DFT results

We ran DD-PBE0 on HSE06 geometries on a defect pair of a zirconium dopant on an aluminum site and a nitrogen vacancy in AlN (aluminum nitride) (charge +1, spin 1/2, about Cs symmetry, nucleus: N with 4 Al at 1.88 to 1.89 Å, 3.7 Å from the atom with the most spin, mean of 2 alike) and found that its isotropic ¹⁴N hfcc is 8.85 MHz, its ¹⁴N dipolar HFCC A$_{dip}$ (A∥ = A$_{iso}$ + 2A_dip) is 1.44 MHz, its ¹⁴N quadrupole coupling constant e²qQ/h is 0.20 MHz and its spin density integrated over the atom's Voronoi cell is 0.030 electrons.
We ran PBEsol on HSE06 geometries on Ca on Ga's site next to Cd on Ga's site in wurtzite GaN (space group P63mc) (charge -1, spin 1/2, about Cs symmetry, nucleus: N with 3 Ga at 1.90 to 1.91 Å and 1 Cd at 2.16 Å, 3.34 Å from the atom with the most spin, mean of 2 alike) and found that its isotropic ¹⁴N hfcc is 1.97 MHz, its ¹⁴N dipolar HFCC A$_{dip}$ (A∥ = A$_{iso}$ + 2A_dip) is 3.06 MHz, its ¹⁴N quadrupole coupling constant e²qQ/h is -0.62 MHz and its spin density integrated over the atom's Voronoi cell is 0.060 electrons.
When a defect pair of a magnesium dopant on a boron site and a nitrogen vacancy in h-boron nitride (at the measured lattice, charge -1, spin 1/2, about Cs symmetry, nucleus: N with 3 B at 1.46 to 1.55 Å, 1.55 Å from the atom with the most spin, mean of 2 alike) is calculated with HSE06, the isotropic ¹⁴N hfcc is -1.58 MHz, the ¹⁴N dipolar HFCC A$_{dip}$ (A∥ = A$_{iso}$ + 2A_dip) is 1.19 MHz, the ¹⁴N quadrupole coupling constant e²qQ/h is 1.15 MHz, the asymmetry parameter of the electric-field-gradient (EFG) tensor is 0.11, the spin density integrated over the atom's Voronoi cell is 0.019 electrons and the integrated p spin density inside the atomic PAW sphere is 0.007 electrons.
We ran HSE06 on a defect pair of a phosphorus dopant on a silicon site and a titanium dopant on a silicon site in beta-silicon nitride (charge 0, spin 1/2, about C1 symmetry, nucleus: N with 3 Si at 1.74 to 1.76 Å, 3.16 Å from the atom with the most spin) and found that its isotropic ¹⁴N hfcc is 5.25 MHz, its ¹⁴N dipolar HFCC A$_{dip}$ (A∥ = A$_{iso}$ + 2A_dip) is 0.57 MHz, its ¹⁴N quadrupole coupling constant e²qQ/h is -2.36 MHz, its asymmetry parameter of the electric-field-gradient (EFG) tensor is 0.21, its spin density integrated over the atom's Voronoi cell is 0.015 electrons and its spin-up minus spin-down s occupation in the atom's PAW sphere is 0.002 electrons.